Calculated properties

| crystal | symmetry | functional | V/N [Å³/atom] |
|---|---|---|---|
| LiPbAlAs2 (lithium lead aluminum arsenide) | Pmmm | DFT (PBEsol) | 26 |